[r²SCAN] Co3Ag2Al (C2/m), (100) surface, 8.1 Å film: average DOS within approximately ±0.2 eV of the Fermi level = 0.642 states/eV per atom, DOS spin polarization near E_F = -44.94 %, largest local spin magnetic moment μ_spin = 1.940 μ_B
[r²SCAN] Mg4Pd3 (R-3), Ag substituting for Pd, 1 in 12: cell length a = 12.02 Å, unit-cell parameter c = 5.556 Å, average bond length at the dopant site (14 nearest neighbors) = 2.988 Å, relative change in volume per atom = 1.033 %
[r2SCAN+rVV10] MnPdO4 (C2/m, monoclinic) (remark: not the ground state): largest local spin magnetic moment μ_spin = 2.709 μ_B
[PBEsol] Ti4GaC2 (Cmcm, orthorhombic), neutral Ga-on-Ti antisite (14-fold site), 42 atoms per supercell: average DOS within approximately ±0.4 eV of the Fermi level = 0.520 states/eV per atom